Computed values

Bi<sub>7</sub>Ge<sub>8</sub>TaTe<sub>20</sub> in Cm by r2SCAN+rVV10 -> energy of formation -0.13 eV/atom
PdPt<sub>2</sub>Sb<sub>2</sub> in R-3m by r2SCAN+rVV10 -> energy of formation -0.41 eV/atom
Ba<sub>2</sub>ThS<sub>4</sub> in I-42d by r2SCAN -> energy of formation -2.33 eV/atom
Ba<sub>7</sub>Hg<sub>31</sub> in P-6m2 by r2SCAN -> energy of formation -0.40 eV/atom